Calculated properties

Calculations on the Al4Ir3 (11-20) surface [R-3m, No. 166] with DFT (r2SCAN) yield a surface energy γ of 2.0 J m⁻². Calculations on the O6PbTi2 (310) surface [Pbcn, No. 60] with DFT (r2SCAN) yield a surface energy γ of 1.1 J m⁻².